DFT results

## Cl2O6Pb3Se2 in C2/c
r2SCAN shifted to the HSE06 gap with spin–orbit coupling results
refractive index (589 nm, 32° from c): 2.10
real part of the refractive index for E ∥ b at 589 nm: 2.21
n(589 nm) at 37° from the a axis: 2.27

## TlAlO2 in R32
r2SCAN shifted to the HSE06 gap results
n(E ⊥ c) at 589 nm: 2.34
c-axis refractive index at 589 nm: 2.24

## CsHPSe3 in C2/m
r2SCAN+rVV10 shifted to the HSE06 gap results
n(589 nm) at 38° from the a axis: 2.41
real part of the refractive index for E ∥ b at 589 nm: 2.42
refractive index (589 nm, 46° from c): 2.58

## C9H14N4O3 in Pc
r2SCAN+rVV10 shifted to the HSE06 gap results
n(589 nm) at 30° from the a axis: 1.60
real part of the refractive index for E ∥ b at 589 nm: 1.69
refractive index (589 nm, 56° from c): 1.71

## IrO6Ra3 in C2/m
r2SCAN shifted to the HSE06 gap results
real part of the refractive index for E ∥ b at 589 nm: 2.53
refractive index (589 nm, 4° from c): 2.55
refractive index at 589 nm nearly normal to the bc plane: 2.73

## Na4RaSb2 in R-3m
r2SCAN+rVV10 shifted to the HSE06 gap results
n(E ⊥ c) at 589 nm: 4.08
c-axis refractive index at 589 nm: 4.19

## AcBi2K3S6 in C2/m
r2SCAN shifted to the HSE06 gap with spin–orbit coupling results
refractive index along c* at a wavelength of 589 nm: 2.68
real part of the refractive index for E ∥ b at 589 nm: 3.00
refractive index na at 589 nm: 3.00

## MgZnSeS in P3m1
r2SCAN shifted to the HSE06 gap results
n(E ⊥ c) at 589 nm: 2.28
c-axis refractive index at 589 nm: 2.31